Within LAK on r2SCAN geometries, an O atom (bonded to 4 In; 3.25 Å from the defect) at an O vacancy (charge 0; the missing O was bonded to 3 In; nearest metals In at 1.9 Å, In at 2.0 Å, In at 2.3 Å, In at 3.5 Å and In at 3.8 Å) in In-Ga-Zn oxide (amorphous, 10:1:1 metal atomic ratio) (remark: such values missed their lab check; a learned potential made the glass; it may ionize in a larger cell) is found to have a C_Q (e²qQ/h) of ¹⁷O of 2.94 MHz.
An O atom (bonded to 2 In and 1 Ga; 2.81 Å from the defect) at an O vacancy holding two H (charge +2; as one H on metal and a hydroxyl; the missing O was bonded to 3 In and 1 Zn; nearest metals Zn at 1.8 Å, In at 2.1 Å, In at 2.4 Å, In at 2.4 Å and Ga at 3.8 Å) in In-Ga-Zn oxide (amorphous, 2:1:1 metal atomic ratio) was studied in LAK on r2SCAN geometries (remark: such values missed their lab check; a learned potential made the glass), where its C_Q (e²qQ/h) of ¹⁷O equals 5.09 MHz.
An O atom (bonded to 2 In and 1 Ga; 3.61 Å from the defect) at interstitial H (charge -1; as a hydroxyl; nearest metals In at 2.6 Å, In at 2.8 Å, In at 2.8 Å, In at 2.9 Å and Ga at 3.0 Å) in amorphous indium-gallium oxide (3:1 In:Ga) was studied in LAK on r2SCAN geometries (remark: such values missed their lab check; a learned potential made the glass; the structure isn't a minimum in HSE06; it may ionize in a larger cell; metals trap two of the electrons, and in HSE06 such forms are almost never as stable as charge +1; includes a lasting rearrangement of the glass), where its C_Q (e²qQ/h) of ¹⁷O equals 5.11 MHz.
An O atom (bonded to 2 In and 1 Ga; 3.88 Å from the defect) at interstitial H (charge +1; as a hydroxyl; nearest metals In at 2.5 Å, In at 2.5 Å, In at 3.0 Å, In at 3.0 Å and In at 3.0 Å) in In-Ga-Zn oxide (amorphous, 5:1:3 metal atomic ratio) was studied in HSE06 on r2SCAN geometries (remark: such values missed their lab check; a learned potential made the glass; the sign means little, as η is near 1), where its C_Q (e²qQ/h) of ¹⁷O equals 4.62 MHz.
Within r2SCAN with semicore states, an O atom (bonded to 3 In and 1 Ga at 1.90 to 2.52 Å) in amorphous In-Ga oxide (In:Ga = 2:1) (defect-free, quenched sample 2) (remark: such values missed their lab check; a learned potential made the glass) is found to have a C_Q (e²qQ/h) of ¹⁷O of -2.61 MHz.
An O atom (bonded to 2 Ga and 1 Zn at 1.85 to 1.99 Å) in amorphous gallium-zinc oxide (1:1 Ga:Zn) (non-defective cell, melt-quench realization 1) was studied in HSE06 on r2SCAN geometries (remark: such values missed their lab check; a learned potential made the glass), where its C_Q (e²qQ/h) of ¹⁷O equals -5.25 MHz.
An O atom (bonded to 3 In and 1 Zn; 3.05 Å from the defect) at interstitial H (charge -1; as a hydroxyl; nearest metals Ga at 2.4 Å, Zn at 2.5 Å, Ga at 2.6 Å, Zn at 2.6 Å and Zn at 3.0 Å) in reduced-density amorphous InGaZnO4 (ρ = 5.24 g cm⁻³) was studied in r2SCAN (remark: such values missed their lab check; a learned potential made the glass; metals trap two of the electrons, and in HSE06 such forms are almost never as stable as charge +1; includes a lasting rearrangement of the glass), where its C_Q (e²qQ/h) of ¹⁷O equals 1.66 MHz and its η (EFG) equals 0.18.
An O atom (bonded to 1 In, 2 Ga and 1 Zn; 2.83 Å from the defect) at an O vacancy holding two H (charge +2; as one H on metal and a hydroxyl; the missing O was bonded to 1 In, 2 Ga and 1 Zn; nearest metals Ga at 1.7 Å, Ga at 2.2 Å, In at 2.4 Å, Zn at 2.5 Å and Zn at 3.6 Å) in In-Ga-Zn oxide (amorphous, 1:2:1 metal atomic ratio) was studied in r2SCAN (remark: such values missed their lab check; a learned potential made the glass), where its C_Q (e²qQ/h) of ¹⁷O equals 1.89 MHz and its η (EFG) equals 0.82.
An O atom (bonded to 1 Ga and 2 Zn; to 4 Zn without the defect; 2.62 Å from the defect) at an O vacancy holding one H (charge +1; as H on metal; the missing O was bonded to 2 Ga and 1 Zn; nearest metals Ga at 1.7 Å, Zn at 1.8 Å, Ga at 3.0 Å, Zn at 3.5 Å and Zn at 3.5 Å) in amorphous gallium-zinc oxide (1:5 Ga:Zn) was studied in LAK on r2SCAN geometries (remark: such values missed their lab check; a learned potential made the glass; includes a lasting rearrangement of the glass), where its C_Q (e²qQ/h) of ¹⁷O equals 4.23 MHz.
Within HSE06 on r2SCAN geometries, an O atom (bonded to 3 Ga; 2.58 Å from the defect) at interstitial H (charge -1; as H on metal; nearest metals Ga at 1.6 Å, Ga at 2.5 Å, Ga at 2.6 Å, Ga at 2.8 Å and Ga at 3.7 Å) in amorphous Ga2O3 (a-Ga2O3) (remark: such values missed their lab check; a learned potential made the glass; usually not the lowest form at this charge; includes a lasting rearrangement of the glass) is found to have a C_Q (e²qQ/h) of ¹⁷O of 4.54 MHz.
Within LAK on r2SCAN geometries, an O atom (bonded to 2 Ga and 1 Zn; 3.51 Å from the defect) at an O vacancy holding one H (charge +1; as H on metal; the missing O was bonded to 1 In, 1 Ga and 1 Zn; nearest metals Zn at 1.8 Å, In at 2.2 Å, Ga at 2.7 Å, Zn at 3.3 Å and Zn at 3.7 Å) in In-Ga-Zn oxide (amorphous, 1:3:2 metal atomic ratio) (remark: such values missed their lab check; a learned potential made the glass) is found to have a C_Q (e²qQ/h) of ¹⁷O of 4.91 MHz.
An O atom (of a hydroxyl; neighbours Zn at 2.04 Å (which has 4 O), In at 2.21 Å (6 O), In at 2.25 Å (6 O); H at 1.008 Å; 1.01 Å from the defect) at interstitial H (charge +1; as a hydroxyl; nearest metals In at 2.3 Å, Zn at 2.5 Å, In at 2.6 Å, In at 2.6 Å and In at 2.9 Å) in amorphous indium-zinc oxide (1:1 In:Zn) was studied in HSE06 on r2SCAN geometries (remark: such values missed their lab check; a learned potential made the glass; the sign means little, as η is near 1), where its C_Q (e²qQ/h) of ¹⁷O equals 3.91 MHz and its η (EFG) equals 0.64.
Within r2SCAN, an O atom (bonded to 3 In and 1 Zn at 1.99 to 2.21 Å) in amorphous indium-zinc oxide (2:1 In:Zn) (non-defective cell, melt-quench realization 1) (remark: such values missed their lab check; a learned potential made the glass) is found to have a C_Q (e²qQ/h) of ¹⁷O of 1.75 MHz and a η (EFG) of 0.71.
An O atom (bonded to 4 Zn; 3.56 Å from the defect) at interstitial H (charge +1; as a hydroxyl; nearest metals Zn at 2.3 Å, Zn at 2.4 Å, Zn at 2.5 Å, Zn at 2.6 Å and Zn at 2.7 Å) in amorphous indium-zinc oxide (1:3 In:Zn) was studied in HSE06 on r2SCAN geometries (remark: such values missed their lab check; a learned potential made the glass), where its C_Q (e²qQ/h) of ¹⁷O equals -2.27 MHz.
An O atom (bonded to 1 In and 2 Ga at 1.82 to 2.20 Å) in amorphous In-Ga oxide (In:Ga = 1:5) (defect-free, quenched sample 1) was studied in LAK on r2SCAN geometries (remark: such values missed their lab check; a learned potential made the glass), where its C_Q (e²qQ/h) of ¹⁷O equals 3.69 MHz.
An O atom (bonded to 1 Ga and 3 Zn; 2.86 Å from the defect) at an O vacancy holding one H (charge -1; as H on metal; the missing O was bonded to 1 Ga and 3 Zn; nearest metals Zn at 1.5 Å, Zn at 1.6 Å, Zn at 1.8 Å, Zn at 2.0 Å and Zn at 3.3 Å) in amorphous Ga-Zn oxide (Ga:Zn = 1:2) was studied in HSE06 on r2SCAN geometries (remark: such values missed their lab check; a learned potential made the glass; metals trap two of the electrons, and in HSE06 such forms are almost never as stable as charge +1), where its C_Q (e²qQ/h) of ¹⁷O equals 4.12 MHz.
Within LAK on r2SCAN geometries, an O atom (bonded to 3 Zn; 3.06 Å from the defect) at an O vacancy holding one H (charge +1; as H on metal; the missing O was bonded to 1 Ga and 3 Zn; nearest metals Zn at 1.7 Å, Zn at 1.9 Å, Zn at 2.2 Å, Ga at 2.9 Å and Zn at 2.9 Å) in amorphous In-Ga-Zn oxide (In:Ga:Zn = 1:3:6) (remark: such values missed their lab check; a learned potential made the glass) is found to have a C_Q (e²qQ/h) of ¹⁷O of 4.40 MHz.
An O atom (bonded to 2 In, 1 Ga and 1 Zn; 2.70 Å from the defect) at interstitial H (charge -1; as H on metal; nearest metals In at 2.0 Å, In at 2.0 Å, In at 2.3 Å, Zn at 3.0 Å and Zn at 3.0 Å) in In-Ga-Zn oxide (amorphous, 4:2:3 metal atomic ratio) was studied in r2SCAN (remark: such values missed their lab check; a learned potential made the glass; usually not the lowest form at this charge; includes a lasting rearrangement of the glass), where its C_Q (e²qQ/h) of ¹⁷O equals -1.95 MHz and its η (EFG) equals 0.43.
Within r2SCAN, an O atom (bonded to 3 In and 1 Zn; 3.98 Å from the defect) at interstitial H (charge +1; as a hydroxyl; nearest metals Zn at 2.5 Å, Zn at 2.6 Å, In at 2.8 Å, Zn at 2.8 Å and Zn at 2.9 Å) in amorphous In-Ga-Zn oxide (In:Ga:Zn = 1:1:2) (remark: such values missed their lab check; a learned potential made the glass) is found to have a C_Q (e²qQ/h) of ¹⁷O of -2.53 MHz and a η (EFG) of 0.65.
An O atom (bonded to 4 Ga; 3.21 Å from the defect) at interstitial H (charge +1; as a hydroxyl; nearest metals Ga at 2.4 Å, Zn at 2.5 Å, Zn at 2.5 Å, Ga at 2.7 Å and Ga at 2.8 Å) in amorphous gallium-zinc oxide (2:1 Ga:Zn) was studied in LAK on r2SCAN geometries (remark: such values missed their lab check; a learned potential made the glass), where its C_Q (e²qQ/h) of ¹⁷O equals 3.37 MHz.
Within LAK on r2SCAN geometries, an O atom (bonded to 2 In and 1 Zn; 3.24 Å from the defect) at an O vacancy holding one H (charge -1; as H on metal; the missing O was bonded to 3 In; nearest metals In at 1.8 Å, In at 2.0 Å, In at 2.5 Å, Zn at 2.6 Å and In at 3.6 Å) in In-Ga-Zn oxide (amorphous, 3:1:1 metal atomic ratio) (remark: such values missed their lab check; a learned potential made the glass; metals trap two of the electrons, and in HSE06 such forms are almost never as stable as charge +1) is found to have a C_Q (e²qQ/h) of ¹⁷O of -4.47 MHz.
Within r2SCAN, an O atom (bonded to 3 In at 2.00 to 2.19 Å) in In-Ga-Zn oxide (amorphous, 4:1:1 metal atomic ratio) (non-defective cell, melt-quench realization 3) (remark: such values missed their lab check; a learned potential made the glass) is found to have a C_Q (e²qQ/h) of ¹⁷O of 4.72 MHz and a η (EFG) of 0.73.
An O atom (bonded to 2 In and 2 Zn at 2.00 to 2.15 Å) in In-Ga-Zn oxide (amorphous, 5:1:6 metal atomic ratio) (non-defective cell, melt-quench realization 4) was studied in r2SCAN (remark: such values missed their lab check; a learned potential made the glass), where its C_Q (e²qQ/h) of ¹⁷O equals -2.20 MHz and its η (EFG) equals 0.70.
Within LAK on r2SCAN geometries, an O atom (bonded to 3 Ga; 3.17 Å from the defect) at interstitial H (charge -1; as a hydroxyl; nearest metals In at 2.6 Å, In at 2.8 Å, Ga at 2.9 Å, Ga at 3.0 Å and Ga at 3.4 Å) in amorphous indium-gallium oxide (1:2 In:Ga) (remark: such values missed their lab check; a learned potential made the glass; metals trap two of the electrons, and in HSE06 such forms are almost never as stable as charge +1) is found to have a C_Q (e²qQ/h) of ¹⁷O of 2.80 MHz.
An O atom (bonded to 3 In; 3.05 Å from the defect) at an O vacancy holding two H (charge +2; as one H on metal and a hydroxyl; the missing O was bonded to 1 In and 2 Ga; nearest metals Ga at 1.8 Å, Ga at 1.9 Å, In at 2.4 Å, Ga at 3.4 Å and In at 3.8 Å) in amorphous In-Ga oxide (In:Ga = 1:1) was studied in HSE06 on r2SCAN geometries (remark: such values missed their lab check; a learned potential made the glass; the sign means little, as η is near 1), where its C_Q (e²qQ/h) of ¹⁷O equals 3.91 MHz.
An O atom (bonded to 3 In and 1 Ga; 2.72 Å from the defect) at interstitial H (charge -1; as H on metal; nearest metals Ga at 1.8 Å, In at 2.0 Å, Zn at 2.4 Å, In at 2.5 Å and Ga at 2.8 Å) in amorphous In-Ga-Zn oxide (In:Ga:Zn = 3:2:1) was studied in r2SCAN (remark: such values missed their lab check; a learned potential made the glass; usually not the lowest form at this charge; includes a lasting rearrangement of the glass; the sign means little, as η is near 1), where its C_Q (e²qQ/h) of ¹⁷O equals 2.41 MHz and its η (EFG) equals 0.92.